{"compound": "Pt(PF3) adsorbed on Si-terminated PtSi(011) (axes b < a < c) precovered with 12.7 Pt per nm²", "system": "1.58 nm² surface supercell", "method": "rev-vdW-DF2", "remark": "the surface itself rearranges; the layer rearranges into a lower form than its reference; an adsorbed state may be short-lived; the layer is metastable", "shortest bond from adsorbate Pt to surface Si [Å]": 2.46, "shortest bond from adsorbate Pt to surface Pt [Å]": 2.63, "Pt-P bond length within the adsorbate [Å]": 2.15, "F-P bond length within the adsorbate [Å]": 1.57}